DFT results

HSE06 ΔSCF on r²SCAN+rVV10 geometries gives a surface Si atom (bonded to 3 N, and to F of the adsorbate; 0.2 Å below the adsorbate-free surface's top heavy atom) beside reacted CF4 (split into CF2 (on N) and 2 × F (on Si)) on pristine (0001) facet of β-phase Si3N4 (coverage 0.67 per nm²) (remark: its lab check passed, but had no case like this; the surface is metastable, as it has a lower form; other products may be lower) a BE(Si 2p3/2) relative to E_vac of the surface prior to adsorption (single-line experimental calibration) of 106.73 eV and a Si 2p3/2 chemical shift referenced to the substrate's own Si 2p3/2 line of -0.09 eV.
PBEsol ΔSCF on r²SCAN+rVV10 geometries predicts that a surface Si atom (bonded to H and 3 Si; 1.1 Å below the adsorbate-free surface's top heavy atom) beside reacted EtSH (split into C2H5S (on Si) and H (on Si)) on bare silicon (111) in the adatom and rest-atom (2×2) reconstruction (coverage 0.65 per nm²) (remark: its lab check passed, but had no case like this; the real surface's full reconstruction is left out; other products may be lower) has a BE(Si 2p3/2) relative to E_vac of the surface prior to adsorption (single-line experimental calibration) of 104.38 eV and a Si 2p3/2 chemical shift referenced to the substrate's own Si 2p3/2 line of 0.15 eV.
HSE06 ΔSCF on r²SCAN+rVV10 geometries predicts that a Si atom (bonded to 3 Cl and Si, and to 2 O of the surface) of intact adsorbed Si2Cl6 on amorphous HfO2 with 6.7 OH per nm² (coverage 0.84 per nm²) (remark: its lab check passed, but had no case like this; one small patch, and a learned potential made the glass; at best metastable, as a reacted form is lower) has a BE(Si 2p3/2) relative to E_vac of the surface prior to adsorption (single-line experimental calibration) of 107.12 eV.
HSE06 ΔSCF on r²SCAN+rVV10 geometries gives a Si atom (bonded to 2 H and 2 N) of intact adsorbed SiH2(NHtBu)2 on dehydrated a-SiO2 surface carrying free OH groups (1.4 per nm²) alongside strained, exposed Si atoms (coverage 0.69 per nm²) (remark: its lab check passed, but had no case like this; one small patch, and a learned potential made the glass; the surface is metastable, as it has a lower form) a BE(Si 2p3/2) relative to E_vac of the surface prior to adsorption (single-line experimental calibration) of 107.88 eV and a Si 2p3/2 chemical shift referenced to the substrate's own Si 2p3/2 line of -0.97 eV.
r²SCAN ΔSCF on r²SCAN+rVV10 geometries gives a surface Si atom (bonded to 3 Ge, and to Cl of the adsorbate; 0.6 Å below the adsorbate-free surface's top heavy atom) beside intact adsorbed TaCl5 on bare Si0.5Ge0.5(100) in the p(2×2) buckled-dimer reconstruction (coverage 0.82 per nm²) (remark: its lab check passed, but had no case like this; one random arrangement of the alloy; partly dissociated, with a bond stretched by over 18%) a BE(Si 2p3/2) relative to E_vac of the surface prior to adsorption (single-line experimental calibration) of 104.93 eV, a Si 2p3/2 chemical shift referenced to the substrate's own Si 2p3/2 line of 0.72 eV, a Si 2p3/2 XPS shift due to initial-state effects, measured from the substrate's own peak of 0.64 eV and a core-hole screening contribution to the Si 2p3/2 BE shift relative to the substrate signal of 0.08 eV.
r²SCAN ΔSCF on r²SCAN+rVV10 geometries gives a surface Si atom (bonded to 4 Ni and Si, and to Ru of the adsorbate; 0.2 Å above the adsorbate-free surface's top heavy atom; one of 2 alike) beside intact adsorbed RuCp2 on bare NiSi(010), in the setting Pnma, whose b is the shortest axis (coverage 0.89 per nm²) (remark: its lab check passed, but had no case like this; the thin slab distorts; the surface is metastable, as it has a lower form; partly dissociated, with a bond stretched by over 18%) a Si 2p3/2 binding energy (referenced to the Fermi level, calibrated to one measured line) of 99.10 eV, a Si 2p3/2 chemical shift referenced to the substrate's own Si 2p3/2 line of -0.47 eV, a Si 2p3/2 XPS shift due to initial-state effects, measured from the substrate's own peak of -0.44 eV and a core-hole screening contribution to the Si 2p3/2 BE shift relative to the substrate signal of -0.03 eV.